Computed values

r2SCAN+rVV10 run on β-As2Te3 (R-3m), Cr substituting for Te (3-fold site), 1 in 21 (remark: doubtful: the moment doesn't fit the electron count, so bands are partly filled on this k-mesh) finished: net spin moment of the cell = 3.381 μB, largest spin moment on one atom = 3.426 μB
r2SCAN+rVV10 run on orthorhombic BaSi2 (#62), Cu substitutional on Si (Cu_Si) (site 2 of 3), 1 of 16 replaced (remark: doubtful) finished: net spin moment of the cell = 0.333 μB, largest spin moment on one atom = 0.025 μB
BLYP run on B-O5V2 (#15), Ir substitutional on vanadium (Ir_V), 1 of 8 replaced finished: net spin moment of the cell = 2 μB, largest spin moment on one atom = 0.825 μB
r²SCAN run on 6H-CSi (#186), Cu substitutional on Si (Cu_Si) (site 1 of 3), 1 of 24 replaced (remark: doubtful: the moment doesn't fit the electron count, so bands are partly filled on this k-mesh) finished: net spin moment of the cell = 1.625 μB, largest spin moment on one atom = 0.327 μB
LDA run on triclinic F4OV2 (#2), neutral native O interstitial (O_i), supercell size: 28 atoms finished: net spin moment of the cell = 14 μB, largest spin moment on one atom = 1.913 μB
GGA-PBEsol run on rhombohedral BBe2F2FrO3 (#155), N substitutional on O (N_O), 1 of 12 replaced finished: net spin moment of the cell = 1 μB, largest spin moment on one atom = 0.463 μB
LDA run on rhombohedral BNaS2 (#167), Pb substitutional on Na (Pb_Na), 8.33% Pb doping (remark: doubtful: the moment doesn't fit the electron count, so bands are partly filled on this k-mesh) finished: net spin moment of the cell = 0.890 μB, largest spin moment on one atom = 0.297 μB
HISS run on VGa2O4 (Imma), neutral O vacancy (next to 2 Ga and 2 V), 28-atom cell finished: net spin moment of the cell = 0.000 μB, largest spin moment on one atom = 2.362 μB
GGA-PBEsol run on wurtzite SZn, Na substitutional on Zn (Na_Zn), 1 of 18 replaced (remark: doubtful) finished: net spin moment of the cell = 0.201 μB, largest spin moment on one atom = 0.021 μB
r2SCAN+D4 run on monoclinic In5P2Sb3 (#8), neutral P vacancy (V_P) (site 1 of 2), supercell size: 40 atoms (remark: doubtful) finished: net spin moment of the cell = 0.303 μB, largest spin moment on one atom = 0.022 μB
r²SCAN run on B20 FeSi, Ni substitutional on Fe (Ni_Fe), 1 of 16 replaced (remark: doubtful: the moment doesn't fit the electron count, so bands are partly filled on this k-mesh) finished: net spin moment of the cell = 15.56 μB, largest spin moment on one atom = 1.438 μB
GGA-PBEsol run on kagome-staircase Ni3O8V2, Ga substitutional on vanadium (Ga_V), 1 of 4 replaced finished: net spin moment of the cell = 10 μB, largest spin moment on one atom = 1.453 μB
LDA run on Al4P2AsSb (Amm2), neutral Al-on-Sb antisite, 32-atom cell finished: net spin moment of the cell = 0.087 μB, largest spin moment on one atom = 0.034 μB
r²SCAN run on cubic O6Ra2SnZr (#225), neutral Ra-on-Zr antisite (Ra_Zr), supercell size: 40 atoms finished: net spin moment of the cell = 2 μB, largest spin moment on one atom = 0.265 μB
r²SCAN run on MgZrCo4 (F-43m), neutral Co vacancy, 24-atom cell (remark: doubtful) finished: net spin moment of the cell = 19.89 μB
r2SCAN+rVV10 run on trigonal BrRhTe (#156), Mn substitutional on Rh (Mn_Rh), 1 of 9 replaced finished: net spin moment of the cell = 4 μB, largest spin moment on one atom = 4.180 μB
r2SCAN+rVV10 run on cubic CaO4Y2 (#227), Pb substitutional on Y (Pb_Y), 1 of 16 replaced finished: net spin moment of the cell = 1 μB, largest spin moment on one atom = 0.201 μB
GGA-PBEsol run on K2NiF4-type Ca2O4Si, Ru substitutional on Si (Ru_Si), 1 of 5 replaced (remark: doubtful: the cell isn't fully relaxed) finished: net spin moment of the cell = 2 μB, largest spin moment on one atom = 1.079 μB
rVV10+U run on triclinic O9S2U (#2), N substitutional on O (N_O) (site 1 of 9), 1 of 18 replaced finished: net spin moment of the cell = 1.002 μB, largest spin moment on one atom = 0.500 μB
GGA-PBEsol run on rhombohedral FeLa2O6Sn (#148), neutral Fe-on-La antisite (Fe_La), supercell size: 40 atoms (remark: not the ground state) finished: net spin moment of the cell = 21 μB, largest spin moment on one atom = 3.592 μB
r²SCAN run on α-BeO, Pt substitutional on Be (Pt_Be), 1 of 18 replaced finished: net spin moment of the cell = 2 μB
r²SCAN run on cubic AsCrSe (#198), neutral Cr vacancy (V_Cr), supercell size: 24 atoms finished: net spin moment of the cell = 18 μB, largest spin moment on one atom = 3.088 μB
GGA-PBEsol run on monoclinic Cs2I4InRb (#10), Mg substitutional on In (Mg_In), 1 of 4 replaced finished: net spin moment of the cell = 0.962 μB, largest spin moment on one atom = 0.223 μB
GGA-PBEsol run on monoclinic Al3AsIn4Sb6 (#8), neutral native As interstitial (As_i), supercell size: 42 atoms (remark: doubtful) finished: net spin moment of the cell = 0.229 μB, largest spin moment on one atom = 0.028 μB